DFT-r2SCAN gives Sr2CaAlGe2 (Ibam, no. 72) a resistivity × MFP, worst axis of 74.5 ×10⁻¹⁶ Ω m² and a degree of spin polarization of the current of 31 %. DFT-r2SCAN predicts that CeCu2Ge2 (I4/mmm, no. 139) has a resistivity × MFP, worst axis of 26.2 ×10⁻¹⁶ Ω m². DFT-r2SCAN gives Ca8CuIn2 (C2/m, no. 12) a resistivity × MFP, worst axis of 45.4 ×10⁻¹⁶ Ω m². DFT-r2SCAN predicts that La3Ni2Al7 (R-3m, no. 166) has a resistivity × MFP, worst axis of 20.1 ×10⁻¹⁶ Ω m². DFT-r2SCAN gives NiRh4Zn2Sn (P4/mmm) a resistivity × MFP, worst axis of 27.4 ×10⁻¹⁶ Ω m² and a degree of spin polarization of the current of 51 %. DFT-r2SCAN gives SmPdZn (P-62m, no. 189) a resistivity × MFP, worst axis of 20.5 ×10⁻¹⁶ Ω m². r2SCAN+rVV10 predicts that SrPtSb (P-6m2, no. 187) has a resistivity × MFP, worst axis of 27.3 ×10⁻¹⁶ Ω m². DFT-r2SCAN predicts that YNi4In8 (I4/mmm, no. 139) has a resistivity × MFP, worst axis of 19.4 ×10⁻¹⁶ Ω m². DFT-r2SCAN predicts that LiSrPd (P4/nmm, no. 129) has a resistivity × MFP, worst axis of 21.3 ×10⁻¹⁶ Ω m². r2SCAN+rVV10 predicts that La4Te7 (P-42m) has a resistivity × MFP, worst axis of 591 ×10⁻¹⁶ Ω m². DFT-r2SCAN predicts that LaNi2Al3 (Cmcm, no. 63) has a resistivity × MFP, worst axis of 25.0 ×10⁻¹⁶ Ω m². DFT-r2SCAN gives VPd8Al2 (C2/m, no. 12) a resistivity × MFP, worst axis of 26.6 ×10⁻¹⁶ Ω m². DFT-r2SCAN predicts that ScAu3Al7 (R-3c, no. 167) has a resistivity × MFP, worst axis of 52.4 ×10⁻¹⁶ Ω m². DFT-r2SCAN gives MgZnGa2 (P4/mmm) a resistivity × MFP, worst axis of 7.89 ×10⁻¹⁶ Ω m². r2SCAN+rVV10 predicts that SrBi2As2 (R-3m, no. 166) has a resistivity × MFP, worst axis of 146 ×10⁻¹⁶ Ω m². DFT-r2SCAN gives Ni5Cu2Zn (I4/mmm, no. 139) a resistivity × MFP, worst axis of 11.6 ×10⁻¹⁶ Ω m² and a degree of spin polarization of the current of 37 %.